Simulation summary

We ran r2SCAN+rVV10 on a ZnCN2(110)/SrTiO3(110) junction and found that its work of separation W_sep is 0.891 J/m^2, its shortest nearest-neighbour distance across the interface is 1.97 Å and its interface dipole potential step ΔV is 1.38 eV.